Computed values

Crystal  Case  Functional  Remark  Shortest bond from adsorbate Mg to surface As [Å]  Shortest bond from adsorbate C to surface Ga [Å]  Largest change in Mg-C bond length on adsorption [Å]  Largest change in C-C bond length on adsorption [Å]  Largest change in C-H bond length on adsorption [Å]
MgCp2 adsorbed on bare In0.5Ga0.5As(110)  coverage 0.69 per nm², intact  r2SCAN+rVV10  partly dissociated, with a bond stretched by over 18%; the alloy is an ordered stand-in  2.58  2.21  1.387  -0.036  0.010